According to OFR2, MnPt2Ga (#225) has a ΔH_f of -0.50 eV atom⁻¹.